DFT results

We ran PBEsol on HSE06 geometries on an O vacancy (charge 0; 0.3 Å into the Si from the interface; nearest its centre are Si at 1.4 Å, Si at 1.5 Å and O at 2.5 Å) in a stack of SiO2 on Si(001) under 1.5% biaxial tension (remark: atoms' shifts narrowly missed their lab check; one small model of the interface) and found that its initial-state Si 2p binding-energy shift caused by the defect (one atom 1.4 Å from the defect's centre) is -0.05 eV, its initial-state Si 2p binding-energy shift caused by the defect (one atom 1.5 Å from the defect's centre) is -0.09 eV, its initial-state O 1s binding-energy shift caused by the defect (mean over 2 atoms 2.5 Å from the defect's centre) is 0.03 eV, its initial-state Si 2p binding-energy shift caused by the defect (one atom 3.1 Å from the defect's centre) is 0.09 eV, its initial-state O 1s binding-energy shift caused by the defect (one atom 3.1 Å from the defect's centre) is 0.03 eV and its initial-state Si 2p binding-energy shift caused by the defect (one atom 3.2 Å from the defect's centre) is 0.08 eV.